With rev-vdW-DF2, we obtain for the reaction Ni(CH3CH(CH3)NC(CH3)NC(CH3)CH3)* → Ni* + CH3CH(CH3)NC(CH3)NC(CH3)CH3* on Ni-terminated δ-Ni2Si(100) (axes b < a < c) a d(Ni–N) at the transition state for the bond being cleaved of 2.71 angstrom, a magnitude of the imaginary vibrational wavenumber at the saddle point, slab kept rigid of 48 cm⁻¹, a net Bader charge on the adsorbate in the activated complex of -0.37 e and a zero-point energy correction to the forward activation energy of 0.00 eV.

Calculations on the reaction Ni(Me-amd)2* + H* → Ni(Me-amd)* + HMe-amd* on Al/Ni-terminated NiAl(110) (HMe-amd: N,N'-dimethylacetamidine, Me-amd: N,N'-dimethylacetamidinate) with rev-vdW-DF2 (remark: the saddle is only one stage's, and another may be higher; DFT didn't follow the whole path) yield a d(Ni–N) at the transition state for the bond being cleaved of 1.98 angstrom, a length of the forming N-H bond in the transition state of 1.42 angstrom, a magnitude of the imaginary vibrational wavenumber at the saddle point, slab kept rigid of 1163 cm⁻¹, a net Bader charge on the adsorbate in the activated complex of -1.63 e and a zero-point energy correction to the forward activation energy of -0.05 eV.

Calculations on the surface reaction Ni(CH₃NC(CH₂)NCH₃)(ads) → Ni(ads) + CH₃NC(CH₂)NCH₃(ads) on NiSi₂(111) (Si termination) with rev-vdW-DF2 yield a d(Ni–N) at the transition state for the bond being cleaved of 2.09 angstrom, a magnitude of the imaginary vibrational wavenumber at the saddle point, slab kept rigid of 69 cm⁻¹, a net Bader charge on the adsorbate in the activated complex of -1.24 e and a zero-point energy correction to the forward activation energy of -0.02 eV.

With rev-vdW-DF2, we obtain for the reaction Ni(iPr-amd)2* → Ni(iPr-amd)* + iPr-amd* on Ni/Si-terminated NiSi(111) (iPr-amd: N,N'-diisopropylacetamidinate) (remark: the barrier may be far too high, as the path may not begin at the reactant's lowest pose) a d(Ni–N) at the transition state for the bond being cleaved of 2.50 angstrom, a magnitude of the imaginary vibrational wavenumber at the saddle point, slab kept rigid of 169 cm⁻¹, a net Bader charge on the adsorbate in the activated complex of -1.27 e and a zero-point energy correction to the forward activation energy of -0.01 eV.